DFT results

GaAs (gallium(III) arsenide), point defect Si_Ga, charge +1, atom: Ga with 4 As at 2.44 to 2.49 Å, 4.0 Å from the defect by PBEsol ΔSCF on r2SCAN geometries (remark: such values missed their lab check, which had only other elements; one k-point can split like atoms by about 0.3 eV) => core-level Ga 2p binding-energy shift (relative to the perfect crystal) 0.26 eV